With r²SCAN+rVV10, we obtain for a 3-atom Sb cluster on monolayer 1T-PtSe2 (unreacted with the surface) (remark: this method missed its lab check) an energy change on going from the flat-lying to the heaped or upright form of 0.81 eV.
With LAK on r²SCAN geometries, we obtain for an O atom (bonded to 3 In and 1 Ga; 3.24 Å from the defect) at interstitial H (charge +1; as a hydroxyl; nearest metals In at 2.3 Å, In at 2.5 Å, In at 2.8 Å, In at 2.8 Å and In at 2.8 Å) in amorphous ternary oxide containing indium and gallium in a mole ratio of 2 to 1 (remark: such values missed their lab check; a learned potential made the glass) a ¹⁷O QCC (C_Q) of -2.25 MHz.
Calculations on copper on the silicon site in 3C-silicon carbide (3C polytype, charge -1, spin 1, about C3v symmetry, nucleus: Si with 4 C at 1.82 to 1.90 Å, 3.03 Å from the atom with the most spin, mean of 3 alike) with HSE06 (remark: the isotropic part lacks core polarization) yield an eigenvalue of A(²⁹Si) closest to zero of -4.43 MHz, a middle principal silicon-29 HFC value by magnitude of -4.54 MHz and a silicon-29 hyperfine interaction along the principal axis of strongest coupling of -6.63 MHz.
With collision theory for hard spheres 5 Å across, we obtain for vapor-phase SiCl₂ insertion into a bond of SnCl₂ producing Sn(SiCl₃)Cl (remark: not checked against measurements; no saddle was found, and the real rate may be far lower; may be far slower at low pressure) a base-10 logarithm of an upper limit to the limiting high-pressure rate constant k∞ in cm³ molecule⁻¹ s⁻¹ at 100 °C of -9.6, a base-10 logarithm of an upper limit to the limiting high-pressure rate constant k∞ in cm³ molecule⁻¹ s⁻¹ at 200 °C of -9.5, a base-10 logarithm of an upper limit to the limiting high-pressure rate constant k∞ in cm³ molecule⁻¹ s⁻¹ at 300 °C of -9.5 and a base-10 logarithm of an upper limit to the limiting high-pressure rate constant k∞ in cm³ molecule⁻¹ s⁻¹ at 400 °C of -9.4.
With r²SCAN, we obtain for an O atom (neighbours Zn at 1.89 Å (which has 4 O), Zn at 1.96 Å (5 O), Zn at 2.09 Å (5 O), In at 2.12 Å (4 O); 2.89 Å from the defect) at interstitial H (charge -1; as H on metal; nearest metals In at 1.8 Å, Zn at 2.4 Å, Zn at 2.5 Å, In at 2.8 Å and Zn at 3.0 Å) in amorphous In-Ga-Zn oxide (In:Ga:Zn = 2:1:3) (remark: such values missed their lab check; a learned potential made the glass; usually not the lowest form at this charge) a ¹⁷O QCC (C_Q) of 1.46 MHz and an EFG asymmetry parameter η of 0.68.
With RPBE on rescaled rev-vdW-DF2 geometries, we obtain for Nb-for-Si substitution at one site in the top plane of the Si-terminated MnP-type RhSi(011) surface (b < a < c setting) (remark: the same calculation in rev-vdW-DF2 missed its lab check on pure metals) a Nb_Si defect formation energy with chemical potentials from solid Nb and solid Si of 1.97 eV.
With HSE06 ΔSCF on r²SCAN+rVV10 geometries, we obtain for a Cl atom (in Cl3Si; bonded to Si, and to Hf of the surface) of the adsorbed product of the step SiCl4 → SiCl3* + Cl* on clean (-111) face of HfO₂ in the monoclinic phase (at a coverage of 0.76/nm²) (remark: not checked against measurements; the product may have lower forms) a Cl 2p3/2 BE shift (reference: Cl attached to Si in SiCl₄ vapor) of -1.08 eV.
With DD-PBE0 on r²SCAN geometries, we obtain for an extra Ti atom in amorphous SiO2 (charge +3, Fermi level at mid-gap, mean over cells' lowest sites) (remark: not checked against measurements; a learned potential made the glass) an incorporation energy relative to an isolated Ti atom of -2.32 eV.
Calculations on O on N's site next to S on N's site in BN (F-43m) (charge 0, Cs symmetry) with PBEsol at r²SCAN's lattice yield a ⟨d(O–B)⟩ over 2 B neighbors of the defect O of 1.462 angstrom.
Calculations on H interstitial (H_i) near the interface, o-HfO₂(100) on a-SiO₂ (0.9 Å inside a-SiO₂ from interface 1, coordinated by 1 O (q = +1) or 1 Si (q = -1)) with HSE06 (remark: one site in one model; the H stays a proton, with its electrons on the stack's own atoms) yield a net spin moment, q = 0 of 1 Bohr magnetons, a distance from the H atom to its nearest bonded neighbor, O, in the 0 charge state of 1.009 angstrom, an IAO charge of the H atom, charge state 0 of 0.40 e and a maximum Hirshfeld spin moment on a single atom (Hf), charge state 0 of 0.37 Bohr magnetons.
With transition-state theory on rev-vdW-DF2//r²SCAN+rVV10, we obtain for the etch step (*O)2SiF2 + F(g) → (*O)SiF3 + *O• (F• breaking the Si-O back bond, from the Si side) on α-quartz SiO2(0001) with 9.7 F per nm² (1.44 nm² cell) (remark: r2SCAN+rVV10 missed its lab check on barriers; semilocal DFT tends to lower or remove radicals' barriers) a log10 of the kinetic constant in s⁻¹ for the adsorbed molecule passing over the barrier at 25 °C of 11.0, a log10 of the kinetic constant in s⁻¹ for the adsorbed molecule passing over the barrier at 250 °C of 11.5 and a log10 of the kinetic constant in s⁻¹ for the adsorbed molecule passing over the barrier at 600 °C of 11.8.
Calculations on interstitial K in MgZn7Se8 (F-43m) (an ordered alloy) with HSE06 + a hydrogenic model with r²SCAN's band mass (remark: a lower state may be missing; the host's gap may be too narrow; this method missed its lab check) yield a transition level ε(+/0) measured from the VBM of 2.47 eV and a transition level ε(+/0) measured down from the CBM of 0.02 eV.
Calculations on a Zn atom (bonded to 5 O; 3.45 Å from the defect) at interstitial H (charge -1; as H on metal; nearest metals Ga at 1.5 Å, Ga at 2.6 Å, Ga at 2.8 Å, Ga at 3.4 Å and Zn at 3.4 Å) in amorphous In-Ga-Zn oxide (In:Ga:Zn = 1:2:1) with r²SCAN (remark: not checked against measurements; a learned potential made the glass; usually not the lowest form at this charge; includes a lasting rearrangement of the glass; without the cell's charged background, about 0.2 eV higher per unit of positive charge; with the core hole its sign may differ) yield a Zn 1s binding energy shift without final-state effects, relative to the Zn average in the defect-free film of -0.15 eV and a Zn 1s binding energy shift in the initial-state approximation, relative to the same atom without the defect of -0.37 eV.
Calculations on the titanium–germanium complex (Ti_Zr–Ge_Zr) in monoclinic zirconia (spin-1/2 center with charge +1 and roughly C1 symmetry) with r²SCAN on HSE06 geometries (remark: a lower, rearranged state exists) yield a spin population summed over all Ge atoms of -0.01 electrons, a spin population summed over all O atoms of 1.05 electrons, a spin population summed over all Ti atoms of -0.03 electrons and a spin population summed over all Zr atoms of -0.01 electrons.
With r²SCAN, we obtain for a Zn atom (bonded to 4 O; 3.16 Å from the defect) at an O vacancy (charge +2; the missing O was bonded to 2 In and 2 Zn; nearest metals Zn at 2.3 Å, Zn at 2.3 Å, In at 2.7 Å, In at 3.0 Å and Zn at 3.0 Å) in amorphous ternary oxide containing indium and zinc in a mole ratio of 1 to 2 (remark: such values missed their lab check; a learned potential made the glass) an electric quadrupole interaction constant C_Q(⁶⁷Zn) of 20.7 MHz and an EFG asymmetry parameter η of 0.57.
Calculations on Sb-doped InAs (F-43m, 5.6×10²⁰ cm⁻³, 3.12% of As sites substituted) (neutral dopant repeated periodically, cell clamped at the dopant-free r2SCAN+rVV10 lattice, SO coupling ignored) with r²SCAN (remark: not checked against measurements) yield a valence-band shift ΔEv relative to the undoped crystal, aligned at the host cores of 0.033 eV, an unfolded weight at the valence band edge Ev of 98 %, a Sb character of the VBM of 5.7 %, an energy shift of the bottom of the conduction band on doping, with the cores of the host atoms lined up of 0.043 eV, an unfolded weight at the conduction band edge Ec of 99 % and an atom-projected weight of Sb at the conduction band edge EC of 1.1 %.
With r²SCAN+rVV10, we obtain for rock salt Al0.67Sc0.33N with As on 4.17% of the anion sites (stress-free, one quasi-random Al32Sc16N46As2 cell) an As effective coordination number of 5.7 and a mean As bond length of 2.398 angstrom.
With HSE06, we obtain for the tin–iron complex (Sn_Ga–Fe_Ga) in beta-gallium oxide (C2/m, no. 12) (charge +1, spin 5/2, on the Ga site with 6 O at a mean 2.00 Å and the Ga site with 6 O at a mean 2.00 Å, about C1 symmetry, nucleus: O with 2 Ga at 1.84 Å and 1 Fe at 1.93 Å, 1.93 Å from the atom with the most spin) a principal component of A(¹⁷O) with the smallest absolute value of -12.7 MHz, a ¹⁷O HFC principal value Aii (second largest in magnitude) of -16.0 MHz, a ¹⁷O HFC principal value Aii (greatest in magnitude) of -20.3 MHz and a core spin-polarisation contribution to A_iso(¹⁷O) of 3.12 MHz.
With HSE06 at r²SCAN's lattice, we obtain for the manganese–boron complex (Mn_Ga–B_Ga) in α-gallium nitride (charge -1, C1 symmetry, local vibrational mode: the highest of 7, mainly a stretch of N-B) a vibrational frequency in the harmonic approximation of 830 cm^-1.
With r²SCAN, we obtain for Znᵢ migration in titanium monosilicide (Pnma, no. 62) (axes b < c < a) (remark: not checked against measurements) an Em along [010] of 2.08 eV, a migration barrier in all three dimensions of 2.51 eV and a highest saddle-point energy along the Zn diffusion path relative to bulk Zn of 5.85 eV.
Calculations on the reaction Ru(cymene)(chd)* → Ru(cyclo[CH2CHCHCHCHCH])(cymene)* + H* on Ru(0001) precovered with 5.0 O per nm² (1.59 nm² cell, chd: 1,3-cyclohexadiene, cymene: p-cymene) with RPBE//rev-vdW-DF2 (remark: the reactant is unbound in this method, so this means little) yield an activation energy from the adsorbed reactant of 1.11 eV.
Calculations on Zn solute at the Σ5(001) twist GB in bcc Mo (replacing Mo, 2.01 solute atoms per nm²) with PBEsol + Landauer transport (remark: the same calculation in r2SCAN missed its lab check on pure metals' clean boundaries; may not be converged) yield a RA_doped − RA_clean of 0.040 fΩ m², a resistance-area product of 1.11 fΩ m², a mean electron reflectance of 58.6 % and a specific Landauer conductance (per unit area) of 0.5277 ×10¹⁵ S/m².
With r²SCAN ΔSCF on r²SCAN+rVV10 geometries, we obtain for a Si atom (in Cl2HSi; bonded to H and 2 Cl, and to P of the surface) of reacted SiHCl3 (split into Cl2HSi (on P) and Cl (on In)) on bare InP(110) surface (at a coverage of 0.68/nm²) (remark: its lab check passed, but had no case like this; other products may be lower) a binding energy Eb of the silicon 2p3/2 level with respect to the vacuum level of the surface without adsorbates (calibrated to one measured line) of 107.29 eV.
Calculations on a Ga atom (bonded to 4 O; 2.70 Å from the defect) at an O vacancy holding two H (charge 0; as two H on metals; the missing O was bonded to 2 In and 1 Ga; nearest metals Ga at 1.7 Å, In at 2.2 Å, In at 2.2 Å, In at 3.6 Å and Ga at 3.7 Å) in amorphous In-Ga oxide (In:Ga = 1:1) with r²SCAN (remark: not checked against measurements; a learned potential made the glass; with the core hole its sign may differ) yield a Ga 1s binding energy shift without final-state effects, relative to the Ga average in the defect-free film of 0.17 eV and a Ga 1s binding energy shift in the initial-state approximation, relative to the same atom without the defect of -0.01 eV.
Calculations on an ordered monolayer of the phosphonic acid C6H7O3P (R-PO(OH)2 → RPO3H* + H*, R = phenyl, H* on a surface anion) on bare RuO₂(110) surface with BEEF-vdW on rev-vdW-DF2 geometries (remark: not checked against measurements; r2SCAN+rVV10's magnetism here may be an artefact; a small difference, which magnifies errors; at one density or more, without spin, though the layer may be magnetic) yield a grafting energy per additional molecule between grafting densities of 2.55 and 3.40 nm⁻² (negative = favourable) of -1.2 eV.
With r²SCAN, we obtain for an Al vacancy near the pseudomorphic Al₀.₂₅Ga₀.₇₅N/GaN(0001) interface (distance 1.6 Å into the Al₀.₂₅Ga₀.₇₅N from interface 1, Ga-face GaN(0001) against Al₀.₂₅Ga₀.₇₅N, site coordinated by 4 N) (remark: one site in one model; the same calculation in HSE06 missed its lab check) an effective electron correlation energy, U_eff, of the defect in charge state -1 of 0.37 eV and an effective electron correlation energy, U_eff, of the defect in charge state -2 of 0.32 eV.
With rev-vdW-DF2, we obtain for SiH3Cl adsorbed on Ni/Si-terminated NiSi(111) precovered with 1.9 (EtCp) per nm² (1.54 nm² cell) (remark: this method missed its lab check on clean surfaces; an adsorbed state may be short-lived) an adsorption energy (negative values indicate binding) of -0.57 eV.
Calculations on Sᵢ migration in titanium trialuminide (I4/mmm, no. 139) (parallel to the (001) plane, where diffusion is fastest, p(S₂) = 1 bar, dilute limit, compound formation neglected) with r²SCAN+rVV10 + harmonic transition-state theory on rescaled r²SCAN geometries and vibrations (remark: not checked against measurements; one saddle of the network is mostly a move of host atoms, with an assumed prefactor) yield a log10 P (permeability in atoms/m/s, T = 100 °C) of -8.8, a log10 P (permeability in atoms/m/s, T = 400 °C) of 2.7 and a log10 P (permeability in atoms/m/s, T = 800 °C) of 8.1.
With r²SCAN, we obtain for an In atom (neighbours O at 2.08, 2.16, 2.20, 2.34 and 2.43 Å; H at 1.84 Å; nearest metal Ga at 3.19 Å; 1.84 Å from the defect) at an O vacancy holding one H (charge -1; as H on metal; the missing O was bonded to 1 In, 2 Ga and 1 Zn; nearest metals Zn at 2.1 Å, In at 2.2 Å, Ga at 2.2 Å, Ga at 2.8 Å and Zn at 3.1 Å) in non-crystalline In–Ga–Zn oxide with [In]:[Ga]:[Zn] = 1:4:1 (remark: not checked against measurements; a learned potential made the glass; it may ionize in a larger cell; metals trap two of the electrons, and in HSE06 such forms are almost never as stable as charge +1; without the cell's charged background, about 0.2 eV higher per unit of positive charge; with the core hole its sign may differ) an In 1s binding energy shift without final-state effects, relative to the In average in the defect-free film of -0.32 eV and an In 1s binding energy shift in the initial-state approximation, relative to the same atom without the defect of -0.29 eV.
Calculations on the reaction Hf(MeCp)2(NH3)* → Hf(MeCp)2(NH2)* + H* on Hf/N-terminated HfN(100) with harmonic transition-state theory on RPBE//rev-vdW-DF2 yield a log10 k_fwd (s⁻¹) at 200 °C of 9.4, a log10 k_fwd (s⁻¹) at 300 °C of 10.1, a log10 k_fwd (s⁻¹) at 400 °C of 10.6 and a base-10 logarithm of the per-site reverse rate constant in s⁻¹ at 300 °C and unit coverages of -9.6.
With LDA on r²SCAN+rVV10 geometries, we obtain for a T-phase (P42/nmc) ZrO₂ (101) film with 6 layers of metal ions and vacuum on both sides (indexed on a 3.6 × 3.6 × 5.2 Å cell, clean surfaces, 1 Sn substituting for Zr per 45 Å² cell, dopants in the surface cation layer) (remark: not checked against measurements) a solution energy (taking up rutile SnO2 and giving off monoclinic ZrO2) of 0.180 eV per Sn and a ΔE_vac(doped) − ΔE_vac(undoped) with ΔE_vac taken as dopant-side face minus far face of -0.01 eV.
With rev-vdW-DF2, we obtain for the band of the symmetric W-C stretch of C bonded to Mo, O and three W (mixed with the skeletal bend at C bonded to Mo, O and three W; the lower in wavenumber of 2 such; one mode per cell) at the reacting site after the step Mo(CO)6 → Mo(CO)5* + CO* on bare (110)-oriented W (cell area 1.1 nm²) (remark: such values missed their lab check in r2SCAN+rVV10; the product may have lower forms) a vibrational frequency in the harmonic approximation of 528 cm^-1.